We ran r²SCAN ΔSCF on a metal with a share of the trapped electrons at an O vacancy holding one H (charge -1; with two electrons trapped on metals) in amorphous phase of InGaZnO4 (270 K/ps quench) (remark: not checked against measurements; a learned potential made the glass; most sites may ionize in a larger cell; some sites aren't minima in HSE06; most sites include a lasting rearrangement of the glass; most sites are probably less stable than at charge +1) and found that its 1σ scatter in ΔEB(In 3d) over 28 sites where the atom is In is 0.38 eV.